rearranged form of bare monoclinic HfO2(001), then modified (added HCl: 0.9 per nm²), recoil ejection of Cl from the surface, Cl recoil perpendicular to and away from the surface, site 0.86 Å below the outermost atom, 2 Cl–Hf surface bonds, cell area 1.06 nm², 0 K; PBEsol on r2SCAN geometries (remark: not checked against measurements); frozen-atom removal energy (to take neutral Cl far away with every atom frozen): 5.97 eV
HBr-modified Si(100) (0.8 HBr nm⁻² added to the bare p(2×2) buckled-dimer surface), recoil ejection of SiH from the surface, COM kick to SiH along the outward normal, 3 Si-Si bonds to slab, group's Si at depth 2.02 Å from topmost atom, A_cell = 1.18 nm², T = 0 K; HSE06 on r2SCAN geometries (remark: the same calculation in r2SCAN missed its lab check on differences between elements' cohesive energies); frozen-atom removal energy (to take neutral SiH far away with every atom frozen): 6.91 eV
initially clean Al(111) surface with F at a coverage of 7.3 × 10¹⁴ cm⁻², recoil ejection of AlF from the surface, center-of-mass impulse on AlF along the outward normal, with its Al atom 1.58 Å below the highest atom and 3 Al-F bonds to the substrate, cell area 0.83 nm², T = 0 K; RPBE on r2SCAN geometries (remark: the same calculation in r2SCAN missed its lab check on differences between elements' cohesive energies); frozen-atom removal energy (to take neutral AlF far away with every atom frozen): 5.43 eV
rearranged amorphous InGaZnO4 with OH, then modified by replacing OH with F (1.7 per nm²), recoil ejection of F from the surface, primary knock-on atom F, 0.55 Å deeper than the outermost atom, 1 F–In bond to the slab, directed along the normal toward vacuum, 1.16 nm² cell, 0 K; r2SCAN+rVV10 on r2SCAN geometries (remark: not checked against measurements; a learned potential made the glass); frozen-atom removal energy (to take neutral F far away with every atom frozen): 5.24 eV